Computed values

We ran r2SCAN+SOC on Ti substituting for Lu in LuPd3 [Pm-3m] (25% Ti) (remark: doubtful) and found that its density of states within about 0.4 eV of the Fermi level is 0.388 states/eV per atom.

We ran PBE+D3(BJ) on Sn substituting for Sb (site 2 of 4) in Sb4S5Se [P1] (1 in 12) and found that its computed gap between filled and empty levels is 0.000 eV.

We ran SevenNet-0 (machine-learned potential) on V4Fe4BiSb3 [P-43m, No. 215] and found that its bulk modulus is 113 GPa.

We ran r2SCAN on Mo2WO9 [Cmmm] and found that its volume is 14.9 Å³/atom.

When an isolated sheet of WSeTe [P-3m1, No. 164] (4-layer stack) is calculated with PBE+rVV10L, the ionization energy is 3.62 eV.

When the (11-20) surface of Cd2PI [R3m, No. 160] (thickness t = 4.3 Å) is calculated with PBEsol, the mean distance to the nearest neighbour is 2.539 Å, the distance between the film's outermost nuclei is 3.035 Å and the shortest distance between two atoms is 2.440 Å.

When SnHf2GeO8 [P2] is calculated with PBEsol, the formation energy is -2.67 eV/atom.

We ran PBEsol+D3(BJ) on Sn2S2SeTe [P3m1] and found that its density of states within about 0.4 eV of the Fermi level is 0.251 states/eV per atom.

When a neutral Se vacancy (next to 2 Bi and 1 Sb) in a sheet of BiSbSe2Te (20-atom cell) is calculated with PBEsol, the electron affinity is 4.68 eV.

We ran r2SCAN+D3(BJ)-ATM on Nb2MoN3 [Cmcm, No. 63] and found that its density of states within about 0.4 eV of the Fermi level is 0.305 states/eV per atom.

We ran PBE+D3 on the (11-20) surface of Si3GeSn2 [P3m1] (8.3 Å film, hydrogen-capped) (remark: doubtful: it includes the strain energy of another functional's geometry) and found that its surface energy relative to the bulk and H2 molecules is 0.302 J/m².

We ran LDA on a Ta_V center in a sheet of VTeSe (dopant: Ta, 25%) (remark: doubtful) and found that its work function is 5.13 eV.